Calculations on Sn on Hf's site next to interstitial H in monoclinic HfO2 (P21/c) (net spin 0 μB at charge -1 and 1 μB at charge -2, in a metastable form at charge -1) with DFT (r2SCAN) (remark: one charge is never the lowest (negative U); the pair isn't bound at some charges; from an extrapolated curve; such barriers missed their lab check, and real ones can be far lower) yield a ΔEb for electron capture, q = -1 (classical, from potential energy curves along the configuration coordinate) of 0.09 eV and an activation barrier for capture of an electron at charge -1, Marcus model of 0.10 eV.